Simulation summary

According to PBEsol, randomly placed Re atoms on Ru sites in Ru [P63/mmc] (6.2 per 100 lattice sites) has an atomic RMSD from ideal lattice sites of 0.01 Å and an ε_max, largest principal strain against the volume-matched perfect crystal, in any cell, ±2 pp of 0.1 %.
According to PBEsol, randomly placed Ti atoms on Al sites in Al [Fm-3m] (5.8 per 100 lattice sites) has an atomic RMSD from ideal lattice sites of 0.05 Å and an ε_max, largest principal strain against the volume-matched perfect crystal, in any cell, ±2 pp of 0.6 %.
At the PBEsol level, randomly placed Cu atoms on Co sites in cobalt disilicide (CoSi2) [#225] (5.8 defects per 100 lattice sites, i.e. 17% of the Co sublattice) shows an atomic RMSD from ideal lattice sites of 0.05 Å and an ε_max, largest principal strain against the volume-matched perfect crystal, in any cell, ±2 pp of 0.3 %.
At the PBEsol level, randomly placed Br atoms on Rh sites in Rh [Fm-3m] (2.9 per 100 lattice sites) shows an atomic RMSD from ideal lattice sites of 0.05 Å and an ε_max, largest principal strain against the volume-matched perfect crystal, in any cell, ±2 pp of 0.1 %.
According to PBEsol, randomly placed B atoms on Al sites in nickel monoaluminide (NiAl) [#221] (6.1 defects per 100 lattice sites, i.e. 12% of the Al sublattice) (remark: many defects may have changed form on relaxing) has an atomic RMSD from ideal lattice sites of 0.27 Å and an ε_max, largest principal strain against the volume-matched perfect crystal, in any cell, ±2 pp of 0.7 %.
According to PBEsol, randomly placed Nb atoms on Ir sites in Ir [Fm-3m] (2.9 per 100 lattice sites) has an atomic RMSD from ideal lattice sites of 0.02 Å and an ε_max, largest principal strain against the volume-matched perfect crystal, in any cell, ±2 pp of 0.1 %.
At the PBEsol level, randomly placed Re atoms on Ta sites in tantalum metal (Ta) [#229] (defect-to-lattice-site ratio 3.0:100) shows an atomic RMSD from ideal lattice sites of 0.03 Å and an ε_max, largest principal strain against the volume-matched perfect crystal, in any cell, ±2 pp of 0.3 %.
According to PBEsol, randomly placed Ir atoms on Ni sites in nickel monosilicide (NiSi) [#62] (12.0 defects per 100 lattice sites, i.e. 24% of the Ni sublattice) has an atomic RMSD from ideal lattice sites of 0.07 Å and an ε_max, largest principal strain against the volume-matched perfect crystal, in any cell, ±2 pp of 1.9 %.